Simulation summary

Mo<sub>2</sub>NiP in C2/m | r2SCAN | heat of formation -0.42 eV per atom
Cd0.25Zn0.75O/Mg0.3125Cd0.25Zn0.4375O on Cd0.25Zn0.75O(0001) | HSE06 + spin-orbit coupling | conduction-band offset (Mg<sub>0.3125</sub>Cd<sub>0.25</sub>Zn<sub>0.4375</sub>O minus Cd<sub>0.25</sub>Zn<sub>0.75</sub>O) 0.408 eV | computed E<sub>g</sub>(Cd<sub>0.25</sub>Zn<sub>0.75</sub>O) 1.91 eV | computed E<sub>g</sub>(Mg<sub>0.3125</sub>Cd<sub>0.25</sub>Zn<sub>0.4375</sub>O) 2.54 eV
tetragonal InGaAs<sub>2</sub>(100) [zincblende (110)]/monoclinic Ga<sub>2</sub>O<sub>3</sub>(100) interface, fit 2 | r2SCAN+rVV10 | work of separation 0.393 J/m2 | minimum atom–atom distance between film and substrate 2.43 angstrom | interface dipole potential -0.336 eV
vertical PdSe<sub>2</sub>/MoSSe heterostructure of monolayers | HSE06 with r2SCAN's spin-orbit shift | computed E<sub>g</sub>(MoSSe) 1.94 eV | computed E<sub>g</sub>(PdSe<sub>2</sub>) 2.25 eV
Sb(0001) on N-ended Ta2N(11−21) (ε-Fe2N structure) | r2SCAN+rVV10 | work of separation 0.720 J/m2 | contact angle 0 ° | interface distance d<sub>int</sub> 1.99 angstrom
vertical SnSb<sub>2</sub>Te<sub>4</sub>/BiBrTe heterostructure of monolayers | r2SCAN+rVV10 | E<sub>b</sub> 13.1 meV/Å² | vertical distance between the layers 3.63 angstrom | interface dipole energy 0.00204 eV
bcc Mo(110)/chalcopyrite AgAlTe<sub>2</sub>(110) interface | r2SCAN+rVV10 | minimum atom–atom distance between film and substrate 2.58 angstrom | interface dipole potential 0.436 eV
rock-salt YN in Fm-3m | r2SCAN | net magnetization 0.00 μB per atom
MnNi<sub>5</sub> in Cmmm, compare: mixture | PBEsol against the same mixture relaxed again | PBEsol energy relative to the mixture of competing phases 6 meV/atom
MgO(110) (rock salt type) with a Ru(0001) overlayer | r2SCAN+rVV10 | interface distance d<sub>int</sub> 2.16 angstrom
rocksalt CaO in Fm-3m | r2SCAN | heat of formation -3.22 eV per atom; vs experimental value: formation enthalpy = -635.09 kJ/mol, or -3.2911 eV/atom (lime, 298 K, calorimetry)
SrZr<sub>0.25</sub>Hf<sub>0.75</sub>O<sub>3</sub>/PbHf<sub>0.25</sub>Ti<sub>0.75</sub>O<sub>3</sub> heterojunction, coherently strained to (001)-oriented PbHf<sub>0.25</sub>Ti<sub>0.75</sub>O<sub>3</sub> | a dielectric-dependent hybrid + spin-orbit coupling (remark: this method failed a lab check: barrier for electrons) | conduction-band offset (PbHf<sub>0.25</sub>Ti<sub>0.75</sub>O<sub>3</sub> minus SrZr<sub>0.25</sub>Hf<sub>0.75</sub>O<sub>3</sub>) -2.27 eV